Calculated properties

rhombohedral Hg1 S1 Se1 Zn1 in R3m, rhombohedral by PET-MAD-S 1.6+D3(BJ) (machine-learned potential) (remark: without LO-TO splitting) -> highest optical phonon frequency at Γ 275 1/cm
trigonal Bi1 Cs1 H1 In1 in P3m1, trigonal, (0001) in-plane biaxial strain of +1% by DFT-HSE06 (remark: doubtful) -> calculated band-gap energy 0.43 eV
rhombohedral Al1 In6 Sb7 in R3, rhombohedral by DFT-r2SCAN (remark: without LO-TO splitting) -> highest optical phonon frequency at Γ 291 1/cm
cubic Fe1 N1 Sc3 in Pm-3m, cubic by DFT-PBEsol -> single-crystal elastic constant C44 68.26 GPa, highest spin moment of any atom 2.154 μB, Poisson's ratio (Voigt–Reuss–Hill average) 0.255, polycrystalline longitudinal sound velocity 6.833 km/s, transverse sound velocity vt of the polycrystalline aggregate 3.917 km/s, θD from elastic constants 513.2 K
rhombohedral C12H12CrO6 in R3, rhombohedral by HSE06+D3(BJ) -> calculated band-gap energy 4.42 eV
Li3BiO4 in I-43m, on the lattice of Li3NbO4 by GW (G0W0 from r²SCAN) -> calculated band-gap energy 3.77 eV
rhombohedral N3 Ta1 W2 in R32, rhombohedral, in the unit cell of TaV2N3 by DFT-HSE06 -> single-crystal elastic constant C33 1174 GPa, single-crystal elastic constant C44 285.3 GPa, Poisson's ratio (Voigt–Reuss–Hill average) 0.298, polycrystalline longitudinal sound velocity 7.594 km/s, transverse sound velocity vt of the polycrystalline aggregate 4.073 km/s, θD from elastic constants 647.0 K
LiCu3ZrTe4 in P-43m by DFT-r2SCAN -> me* 0.95 m0